## clean wz-ZnO(10-10) surface, surface Zn atom (bonded to 3 O, and to N of the adsorbate; level with the adsorbate-free surface's top heavy atom; one of 2 alike) beside the adsorbed product of the step ZrCp(NMe2)3 → Zr(C5H5)(NMe2)2* + NMe2*, surface coverage 0.75 nm⁻²
r2SCAN ΔSCF on r2SCAN+rVV10 geometries results
remark: its lab check passed, but had no case like this; the product may have lower forms
ΔE_B(Zn 2p3/2) relative to the substrate line: 0.63 eV
initial-state Zn 2p3/2 chemical shift referenced to the substrate signal: 0.83 eV
final-state (screening) contribution to the Zn 2p3/2 binding energy shift from the substrate line: -0.20 eV

## amorphous InGaZnO4 with 6.9 OH per nm², surface Zn atom (bonded to 4 O; 2.5 Å below the adsorbate-free surface's top heavy atom) beside the adsorbed product of the step O-AlEt2* + H2O → O-AlEt(OH)* + C2H6 (earlier: AlEt3 monomer binds at O-H and loses Et as C2H6), coverage 0.86 per nm²
r2SCAN ΔSCF on r2SCAN+rVV10 geometries results
remark: its lab check passed, but had no case like this; one small patch, and a learned potential made the glass; the surface is metastable, as it has a lower form; the product may have lower forms
ΔE_B(Zn 2p3/2) relative to the substrate line: 0.13 eV
initial-state Zn 2p3/2 chemical shift referenced to the substrate signal: -0.08 eV
final-state (screening) contribution to the Zn 2p3/2 binding energy shift from the substrate line: 0.21 eV